Within r²SCAN, Zr3Ti3Ga2Si [#189] is found to have a Ga 4p electron count per atom (filled states) of 2.6, a mean energy of the filled gallium 4p states measured from the Fermi level of -1.77 eV, a Si 3p electron count per atom (filled states) of 3.2 and a mean energy of the filled silicon 3p states measured from the Fermi level of -2.74 eV.

Zr3PdPt2InAl2 [#38] was studied in r²SCAN, where its In 5s electron count per atom (filled states) equals 1.1, its mean energy of the filled indium 5s states measured from the Fermi level equals -6.52 eV, its In 5p electron count per atom (filled states) equals 2.4, its mean energy of the filled indium 5p states measured from the Fermi level equals -3.10 eV, its Al 3p electron count per atom (filled states) equals 2.4 and its mean energy of the filled aluminum 3p states measured from the Fermi level equals -3.21 eV.